Calculated properties

With DFT (r2SCAN), we obtain for WNbHf2C4 (P63/mmc, no. 194) a modulus of rigidity (G) of 208 GPa and a Young's modulus of 507 GPa.
Calculations on the hydrogen interstitial (H_{i}) in HfIn4Sc7Lu8N20 (R3m, no. 160) with DFT (r2SCAN) yield a binding energy Eb of one inserted H atom of -1.24 eV, a relaxation volume of one H interstitial of 2.9 Å^3 and a M_tot(host cell + one H atom) − M_tot(host cell) of 0.00 μB.
Calculations on the (101) facet of Ru2ThSi2 (Fddd, no. 70) with DFT (r2SCAN) yield an E_vac − EF of 4.04 eV.
Calculations on Na2Li2Sr2CaSi2N6 (Cm) with DFT (r2SCAN) yield a bulk modulus B0 of 67 GPa.
With hybrid DFT (HSE06), we obtain for SrPtO3 (Pnma) a calculated band gap of 1.72 eV.
With HSE06, as a correction to r²SCAN+rVV10, we obtain for the (001) facet of Al4LiCsSb2Te4 (I-4m2, no. 119) a HSE06-calculated ionization energy (IE) of 2.06 eV and a HSE06 electron affinity of the most stable surface of 0.28 eV.
With r²SCAN+rVV10, we obtain for ordered Cs0.5Li0.5Sn (R-3m, no. 166) a calculated density of 4.53 g/cm³, an energy above the convex hull of competing phases of 56 meV/atom, a cohesion energy of 2.69 eV per atom and a DOS at EF of 0.04 per eV per atom.
Calculations on ZnCdTh2As2N2 (P4/nmm, no. 129) with hybrid DFT (HSE06) yield a calculated band gap of 0.93 eV.